[one-shot HSE06 on r2SCAN+rVV10 orbitals and geometries] unsupported 6-cation-layer Hf0.5Zr0.5O2 (001) slab cleaved from the monoclinic P21/c phase, Hf and Zr in alternate planes, 2×1 cell, bare, doped with 1 Sr for Hf and 1 O vacancy per 53 Å² cell, dopants in the outermost cation layer at the face with the lower vacuum level before doping (remark: not checked against measurements; includes a lasting rearrangement of the host): dopant solution energy (rocksalt SrO consumed, monoclinic HfO2 formed) = -1.229 eV per Sr